Within SCAN+rVV10, orthorhombic CuZnSc<sub>4</sub>Mg<sub>4</sub> [Cmmm, #65] (remark: doubtful) is found to have a ΔE<sub>mix</sub> vs. I4/mmm Mg<sub>2</sub>Sc<sub>2</sub>Cu and I4/mmm Mg<sub>2</sub>Sc<sub>2</sub>Zn of 6.790 meV per atom.